Within LAK, MgLaNi$_{2}$Sn$_{2}$ (#164) is found to have a N(E) within ~0.2 eV of E$_{F}$ of 0.590 states/eV per atom. Within PET-MAD-S 1.6+D3(BJ) (machine-learned potential), Zr$_{4}$N$_{4}$AtI$_{3}$ (#2) is found to have a mean atomic volume of 24.4 Å³ per atom. Ti$_{3}$Ge$_{2}$SiN$_{8}$ (#160) was studied in SevenNet-0 (machine-learned potential), where its B$_{0}$ equals 222 GPa. BaSrGe2Se4 (P2/m) was studied in TASK, where its calculated VBM–CBM gap equals 1.83 eV.